With DFT (PBEsol), we obtain for orthorhombic ordered Sn0.25Si0.75 (Fmm2, No. 42) a G_VRH of 35.27 GPa, a VRH-averaged elastic modulus E of 90.45 GPa, a Hill-averaged Poisson ratio of 0.282, an estimated Vickers hardness (empirical correlation) of 5.326 GPa, a polycrystalline longitudinal elastic wave velocity vl of 5.818 km/s and an aggregate shear-wave velocity VS of 3.205 km/s.
Calculations on tetragonal ordered Si0.25Ge0.75 (I-42d, No. 122) with DFT (PBEsol) yield a calculated smallest direct gap of 0.596 eV.